orthorhombic Fe1 Pd4 Ta1 (Cmmm); MACE-MPA-0 (machine-learned potential); K_0 167 GPa
C32H16O6 (P21/c); mTASK; calculated bandgap energy 1.22 eV
rhombohedral C5 Si4 Ti1 (R3m), uniaxial ε_[1-100] = +2%, ε_⊥ = 0; GFN1-xTB (tight binding); electron band mass 1.45 m0
orthorhombic Ag4 In1 Sb1 Sn2 (Pmm2); SCAN+rVV10; density of states N(E) averaged over approximately E_F ± 0.2 eV 0.356 states/eV per atom
trigonal Al3 As2 Sb1 (P-3m1), ordered P3m1 structure with 33% unlike-atom pairs; TM; volume 19.3 Å3/atom
trigonal Cd6 Se5 Te3 Zn2 (P3m1); PBEsol+D3(BJ) (remark: doubtful: it includes the strain energy of another functional's geometry); enthalpy of formation -0.33 eV per atom
orthorhombic F8 Tl1 V1 (Amm2), ε_[001] = +2%, uniaxial; rSCAN; calculated E_g^dir 2.703 eV
monoclinic Co3 Ni2 Pt1 Rh2 (Cm); GGA-PBEsol; enthalpy of formation 0.03 eV per atom
Mo2GaC (P-6m2); r²SCAN; theoretical density 8.696 g/cm3; ⟨d_NN⟩ 2.316 angstrom; lattice constant a 2.915 angstrom; c lattice constant 7.100 angstrom; shortest Mo nearest-neighbor distance 2.170 angstrom [lab value: Mo2GaC (P63/mmc): density 8.79 g/cm³ (theoretical density from lattice parameters)]
rhombohedral F6 In1 Ti1 (R-3m); optB88-vdW (remark: doubtful: it includes the strain energy of another functional's geometry); enthalpy of formation -2.96 eV per atom
orthorhombic Sc6 Si1 Zn5 (Cmmm); LDA; volume 17.0 Å3/atom
orthorhombic Co1 Ir1 Zr1 (Imma), -1% biaxial strain parallel to (010); r²SCAN; lattice constant a 4.862 angstrom; b 5.271 angstrom; c lattice constant 6.981 angstrom; theoretical density 12.71 g/cm3; ⟨d_NN⟩ 2.593 angstrom; shortest Co nearest-neighbour distance 2.431 angstrom
tetragonal Ga5 H9 (I4mm), at 1 gigapascals; rev-vdW-DF2; calculated bandgap energy 1.90 eV
tetragonal La2 N2 S2 Ti1 (I4/mmm); PET-OMAD-S (machine-learned potential); Voigt–Reuss–Hill shear modulus 43.48 GPa; VRH-averaged elastic modulus E 112.4 GPa; single-crystal elastic constant C11 195.3 GPa; single-crystal elastic constant C12 102.7 GPa; single-crystal elastic constant C13 49.97 GPa; single-crystal elastic constant C33 95.64 GPa
monoclinic Au1 Ca2 La1 Te4 (P2/m); r²SCAN; enthalpy of formation -1.39 eV per atom
trigonal Ga1 In1 S1 Se2 (P3m1); r2SCAN+rVV10; enthalpy of formation -0.60 eV per atom